Simulation summary

Q: What does r²SCAN give for SrCaAg2AsP (space group P-3m1)?
A: The volume per atom is 22.8 A^3/atom.

Q: What does r²SCAN give for CoMgMn2 (space group F-43m, no. 216) (remark: not the ground state)?
A: The formation energy is 0.15 eV per atom.

Task: estimate the rVV10 result for Ta2SnS6 (space group P1) (P1 order).
Answer: total-energy difference E − E(ordered C2/m) 22.61 meV per atom

Task: estimate the r²SCAN result for C4Hf5MoN2 (space group C2/m, no. 12).
Answer: average DOS within approximately ±0.4 eV of the Fermi level 0.244 states/eV per atom